Simulation summary

Task: estimate the rVV10 result for W<sub>3</sub>SSe<sub>5</sub> [#156].
Answer: average DOS within approximately ±0.2 eV of the Fermi level 0.419 states/eV per atom, shear modulus (VRH average) 26.31 GPa, Hill-averaged Young's modulus 66.71 GPa, c<sub>11</sub> 142.9 GPa, c<sub>12</sub> 3.53 GPa and c<sub>13</sub> 30.40 GPa

Task: estimate the PET-OMAD-S (machine-learned potential) result for AlBNAs [#160] (biaxially strained by -1% in the (11-20) plane).
Answer: V/N 12.2 Å3/atom